Calculated properties

Crystal, Space group, System, Method, Remark, Result
CsZn₄N₂As, "P4/mmm, No. 123", -, optPBE-vdW, -, reflectance at 589 nm 35.25 %; refractive index at 589 nm 3.647; extinction coefficient at 589 nm 0.968; refractive index at 193 nm 1.333; extinction coefficient at 193 nm 1.561
CaScS₂, "R-3m, No. 166", -, mBEEF, -, density of states within about 0.2 eV of the Fermi level 0.441 states/eV per atom; mean Fermi velocity 4.888 10⁵ m/s
ScZr₂Rh₄Zn, "R-3m, No. 166", -, PET-MAD-S 1.6 (machine-learned potential), without LO-TO splitting, highest zone-center phonon frequency 263 cm⁻¹
Lu₂AsTe, "P6₃/mmc, No. 194", on the lattice of Sc2AsTe, DFT (PBEsol), -, calculated band gap 0.00 eV